Computed values

| compound | method | N(E) within ~0.4 eV of EF [states/eV per atom] |
|---|---|---|
| lautite (CuAsS) | LDA | 0.106 |